In-Zn-O in the amorphous phase (In:Zn at. ratio 2:1), O atom (neighbours Zn at 2.07 Å (which has 4 O), In at 2.14 Å (6 O), In at 2.18 Å (5 O), In at 2.25 Å (5 O)), quenched sample no. 3, free of defects, convolved with a 1 eV broadening function, energies calibrated on the observed peak of ZnO by r²SCAN with half a core hole (remark: not checked against measurements; a learned potential made the glass) -> O K-edge XANES peak height (absolute cross section, peak 1 of 3) 1.38 Mb, oxygen K-edge photoabsorption cross section at peak 2 of 3 0.70 Mb, O K-edge NEXAFS cross section at the 3rd of 3 maxima 0.57 Mb